Calculated properties

α-cristobalite SiO₂(101) with 4.9 Q³ silanols/nm², surface O atom (bonded to Si, and to Ga of the adsorbate; 0.3 Å below the adsorbate-free surface's top heavy atom) beside the adsorbed product of the step O-Ga(NMe2)2* + H → O-Ga(NMe2)(NMeCH2)* + H2 (earlier: Ga(NMe2)3 monomer binds at O-H and loses NMe2 as HNMe2), at a coverage of 0.61/nm²
functional: r2SCAN ΔSCF on r2SCAN+rVV10 geometries
remark: its lab check passed, but had no case like this; the product may have lower forms
O 1s binding energy (referenced to the vacuum level of the adsorbate-free surface, calibrated to one measured line): 536.84 eV
O 1s CLS relative to the substrate component: -1.13 eV
initial-state term of ΔEB(O 1s) relative to the substrate line: -0.69 eV
O 1s final-state shift vs. the substrate line: -0.44 eV

hydroxyl-terminated monoclinic HfO₂ (1̄11) (terminal OH: 2.3 nm⁻², bridging OH: 2.3 nm⁻², H₂O: 2.3 nm⁻²), surface O atom (bonded to 3 Hf, and to Hf of the adsorbate; 1.2 Å below the adsorbate-free surface's top heavy atom) beside intact adsorbed HfCl4, at a coverage of 0.76/nm²
functional: PBEsol ΔSCF on r2SCAN+rVV10 geometries
remark: its lab check passed, but had no case like this; a bond of the surface opens
O 1s binding energy (referenced to the vacuum level of the adsorbate-free surface, calibrated to one measured line): 535.41 eV
O 1s CLS relative to the substrate component: 0.53 eV

hydroxylated (0001) slab of wurtzite ZnO (bridging OH: 5.6 nm⁻²), surface O atom (bonded to H and Zn, and to Sn of the adsorbate; donating an H bond to O; 0.6 Å above the adsorbate-free surface's top heavy atom) beside the adsorbed product of the step O-H* + Sn(iPr)(NMe2)3 → O-Sn(iPr)(NMe2)2* + HNMe2, at a coverage of 0.92/nm²
functional: r2SCAN ΔSCF on r2SCAN+rVV10 geometries
remark: its lab check passed, but had no case like this; the slab has an unscreened polarization field; the slab's own field lowers the top's lines by roughly 0.2 eV against the substrate's; the product may have lower forms
O 1s binding energy (referenced to the vacuum level of the adsorbate-free surface, calibrated to one measured line): 534.81 eV
O 1s CLS relative to the substrate component: 1.53 eV
initial-state term of ΔEB(O 1s) relative to the substrate line: 0.66 eV

hydroxylated α-Al₂O₃(0001) surface with 15.3 bridging OH groups per nm², O atom (in C6H14O3V; bonded to C and V; accepting an H bond from O; one of 2 alike) of the adsorbed product of the step O-H* + VO(OiPr)3 → O-VO(OiPr)2* + iPrOH, at a coverage of 0.73/nm²
functional: HSE06 ΔSCF on r2SCAN+rVV10 geometries
remark: its lab check passed, but had no case like this; the product may have lower forms
O 1s binding energy (referenced to the vacuum level of the adsorbate-free surface, calibrated to one measured line): 536.01 eV
O 1s CLS relative to the substrate component: 1.85 eV

Ir(111)-(2×2)-O (θ = 1/4, fcc sites), O atom (in OS; bonded to S) of reacted SOCl2 (split into ClOS (on Ir and O) and Cl (on Ir)), at a coverage of 0.98/nm²
functional: r2SCAN ΔSCF on r2SCAN+rVV10 geometries
remark: other products may be lower
EB(O 1s) (EF = 0, calibrated to one experimental line): 530.70 eV

hydroxylated anatase TiO2(001), with 4.7 terminal OH per nm², surface O atom (bonded to Ti, and to Ti of the adsorbate; 0.4 Å below the adsorbate-free surface's top heavy atom) beside the adsorbed product of the step O-H* + TiI4 → O-TiI3* + HI, coverage 0.78 per nm²
functional: r2SCAN ΔSCF on r2SCAN+rVV10 geometries
remark: its lab check passed, but had no case like this; the real surface's full reconstruction is left out; the product may have lower forms
O 1s binding energy (referenced to the vacuum level of the adsorbate-free surface, calibrated to one measured line): 535.55 eV
O 1s CLS relative to the substrate component: -0.10 eV
initial-state term of ΔEB(O 1s) relative to the substrate line: -0.14 eV
O 1s final-state shift vs. the substrate line: 0.04 eV